Sc5 Ti1 [No. 65] by DFT-r2SCAN -> rigidity modulus 26.9 GPa, Young's modulus 70.2 GPa, Poisson's ratio (μ) 0.31, crystallographic density Dx 3.16 g/cm^3, modulus of hydrostatic compression 60.4 GPa, universal anisotropy factor AU 3.8
Mg1 O16 Ti8 [No. 1] by r2SCAN+U -> rigidity modulus 62.3 GPa, Young's modulus 166 GPa, Poisson's ratio (μ) 0.33, crystallographic density Dx 3.99 g/cm^3, modulus of hydrostatic compression 164 GPa, universal anisotropy factor AU 1.1
ordered Sn0.5Si0.5Se2 [No. 112] by r2SCAN+rVV10 -> rigidity modulus 13.5 GPa, Young's modulus 35.2 GPa, Poisson's ratio (μ) 0.30, crystallographic density Dx 4.62 g/cm^3, modulus of hydrostatic compression 28.7 GPa, universal anisotropy factor AU 4.0
Al1 Y5 Zn4 [No. 123] by DFT-r2SCAN -> rigidity modulus 40.8 GPa, Young's modulus 101 GPa, Poisson's ratio (μ) 0.24, crystallographic density Dx 5.33 g/cm^3, modulus of hydrostatic compression 65.9 GPa, universal anisotropy factor AU 0.71
CsH2PO4 [P21] by DFT-r2SCAN -> rigidity modulus 10.4 GPa, Young's modulus 27.1 GPa, Poisson's ratio (μ) 0.30, crystallographic density Dx 3.25 g/cm^3, modulus of hydrostatic compression 21.0 GPa, universal anisotropy factor AU 2.5; vs experiment: CsH2PO4 (monoclinic, P21/m): density 3.2 g/cm³
Ag1 As2 Mn1 O7 [No. 5] by r2SCAN+U -> rigidity modulus 20.9 GPa, Young's modulus 58.5 GPa, Poisson's ratio (μ) 0.40, crystallographic density Dx 5.09 g/cm^3, modulus of hydrostatic compression 95.2 GPa, universal anisotropy factor AU 38
Au1 F6 Sr2 [No. 64] by DFT-r2SCAN -> rigidity modulus 26.9 GPa, Young's modulus 71.5 GPa, Poisson's ratio (μ) 0.33, crystallographic density Dx 5.60 g/cm^3, modulus of hydrostatic compression 69.1 GPa, universal anisotropy factor AU 0.06
Ag2SiTe2Se [Cmc21] by r2SCAN+rVV10 -> rigidity modulus 13.2 GPa, Young's modulus 36.3 GPa, Poisson's ratio (μ) 0.38, crystallographic density Dx 5.74 g/cm^3, modulus of hydrostatic compression 48.8 GPa, universal anisotropy factor AU 0.26
Al1 Cu1 Y2 [No. 225] by DFT-r2SCAN -> rigidity modulus 35.6 GPa, Young's modulus 91.2 GPa, Poisson's ratio (μ) 0.28, crystallographic density Dx 4.91 g/cm^3, modulus of hydrostatic compression 69.7 GPa, universal anisotropy factor AU 0.37
CaMoN3 [C2/m] by DFT-r2SCAN -> rigidity modulus 52.8 GPa, Young's modulus 137 GPa, Poisson's ratio (μ) 0.30, crystallographic density Dx 4.23 g/cm^3, modulus of hydrostatic compression 109 GPa, universal anisotropy factor AU 0.63
Zr4GeSb7 [Pm] by DFT-r2SCAN -> rigidity modulus 60.6 GPa, Young's modulus 149 GPa, Poisson's ratio (μ) 0.23, crystallographic density Dx 7.59 g/cm^3, modulus of hydrostatic compression 93.1 GPa, universal anisotropy factor AU 0.18
Sc3Zn2Al [P4/mmm] by DFT-r2SCAN -> rigidity modulus 48.1 GPa, Young's modulus 121 GPa, Poisson's ratio (μ) 0.26, crystallographic density Dx 4.32 g/cm^3, modulus of hydrostatic compression 82.3 GPa, universal anisotropy factor AU 2.8
Fe1 Ni1 Se4 [No. 14] by DFT-r2SCAN -> rigidity modulus 76.0 GPa, Young's modulus 178 GPa, Poisson's ratio (μ) 0.17, crystallographic density Dx 6.95 g/cm^3, modulus of hydrostatic compression 90.6 GPa, universal anisotropy factor AU 0.10
Ga2 S2 Se1 [No. 9] by DFT-r2SCAN -> rigidity modulus 24.1 GPa, Young's modulus 58.9 GPa, Poisson's ratio (μ) 0.22, crystallographic density Dx 4.03 g/cm^3, modulus of hydrostatic compression 33.7 GPa, universal anisotropy factor AU 0.35
Au1 In2 La8 [No. 12] by DFT-r2SCAN -> rigidity modulus 14.5 GPa, Young's modulus 38.8 GPa, Poisson's ratio (μ) 0.33, crystallographic density Dx 7.10 g/cm^3, modulus of hydrostatic compression 37.8 GPa, universal anisotropy factor AU 0.86
Cr6C3N [C2/m] by DFT-r2SCAN -> rigidity modulus 136 GPa, Young's modulus 327 GPa, Poisson's ratio (μ) 0.20, crystallographic density Dx 6.42 g/cm^3, modulus of hydrostatic compression 182 GPa, universal anisotropy factor AU 0.69
K2Li3GaO4 [P21/c] by DFT-r2SCAN -> rigidity modulus 39.3 GPa, Young's modulus 97.9 GPa, Poisson's ratio (μ) 0.25, crystallographic density Dx 3.16 g/cm^3, modulus of hydrostatic compression 63.5 GPa, universal anisotropy factor AU 0.26
Bi1 La2 Sn1 [No. 63] by r2SCAN+rVV10 -> rigidity modulus 28.0 GPa, Young's modulus 72.0 GPa, Poisson's ratio (μ) 0.28, crystallographic density Dx 7.34 g/cm^3, modulus of hydrostatic compression 55.1 GPa, universal anisotropy factor AU 2.2
Pd7 Sc1 Te2 [No. 139] by DFT-r2SCAN -> rigidity modulus 30.2 GPa, Young's modulus 84.1 GPa, Poisson's ratio (μ) 0.39, crystallographic density Dx 9.55 g/cm^3, modulus of hydrostatic compression 129 GPa, universal anisotropy factor AU 3.3
Co2 Sn2 Th1 [No. 129] by DFT-r2SCAN -> rigidity modulus 38.8 GPa, Young's modulus 103 GPa, Poisson's ratio (μ) 0.33, crystallographic density Dx 9.79 g/cm^3, modulus of hydrostatic compression 104 GPa, universal anisotropy factor AU 0.17
GeAsS [Pnna] by r2SCAN+rVV10 -> rigidity modulus 18.1 GPa, Young's modulus 44.8 GPa, Poisson's ratio (μ) 0.24, crystallographic density Dx 4.12 g/cm^3, modulus of hydrostatic compression 22.5 GPa, universal anisotropy factor AU 3.1
Ba1 Ca2 Ga2 Ge2 [No. 71] by DFT-r2SCAN -> rigidity modulus 37.7 GPa, Young's modulus 89.9 GPa, Poisson's ratio (μ) 0.19, crystallographic density Dx 4.52 g/cm^3, modulus of hydrostatic compression 48.5 GPa, universal anisotropy factor AU 0.08
SrAu2GaAl [P4/nmm] by DFT-r2SCAN -> rigidity modulus 24.1 GPa, Young's modulus 65.5 GPa, Poisson's ratio (μ) 0.36, crystallographic density Dx 9.01 g/cm^3, modulus of hydrostatic compression 78.0 GPa, universal anisotropy factor AU 0.73
Co4 Ge6 La1 [No. 121] by DFT-r2SCAN -> rigidity modulus 65.6 GPa, Young's modulus 170 GPa, Poisson's ratio (μ) 0.29, crystallographic density Dx 7.86 g/cm^3, modulus of hydrostatic compression 136 GPa, universal anisotropy factor AU 1.7